Computed values

1. Mg5Ag3 (No. 140), (001) face: r2SCAN meta-GGA γ_surf 0.92 J/m^2
2. tolovkite (IrSbS) (No. 198), (100) face: r2SCAN+rVV10 γ_surf 1.52 J/m^2
3. Hf2O (No. 58), (110) face: r2SCAN meta-GGA γ_surf 1.99 J/m^2
4. AlF3 (Pm-3m), (211) surface: r2SCAN+rVV10 γ_surf 1.17 J/m^2
5. YRhGa3Ge (Cmcm), (111) surface: r2SCAN meta-GGA γ_surf 1.14 J/m^2
6. YScSe3 (No. 63), (023) face: r2SCAN+rVV10 γ_surf 0.76 J/m^2
7. YGa3 (P63/mmc), (10-10) surface: r2SCAN meta-GGA γ_surf 0.99 J/m^2
8. AgBSe2 (I-42d), (110) surface: r2SCAN meta-GGA γ_surf 0.18 J/m^2
9. Sc3ReO (No. 63), (100) face: r2SCAN meta-GGA γ_surf 1.32 J/m^2
10. KLi2P (No. 191), (0001) face: r2SCAN meta-GGA γ_surf 0.46 J/m^2
11. Ta3VO8 (No. 8), (110) face: r2SCAN meta-GGA γ_surf 0.97 J/m^2
12. Ti7Al6 (R-3m), (10-11) surface: r2SCAN meta-GGA γ_surf 1.71 J/m^2